First-principles data

PBEsol predicts that In2Ga2SSe3 (P3m1) (-1% biaxial strain in the (0001) plane) has a hole effective mass (harmonic mean over directions) of 0.373 m_e. PET-MAD-S 1.6+D3(BJ) (machine-learned potential) gives Be2LaN2Cl (P-6m2) (remark: without LO-TO splitting) a highest Γ-point phonon frequency of 794 cm-1.